Simulation summary

Ni₂PdCuSn₄ [P3̄m1] by SCAN+rVV10 (remark: doubtful: it includes the strain energy of another functional's geometry) -> ΔHf -0.26 eV atom⁻¹